When MgCN₂ in R3̄m, #166 (-1% biaxial strain in the (11-20) plane) is calculated with HSE12s, the calculated minimum direct band gap is 5.912 eV.
We ran rVV10 on ScSb₃Se₃Te₃ in Pm, #6 and found that its calculated minimum direct band gap is 0.485 eV.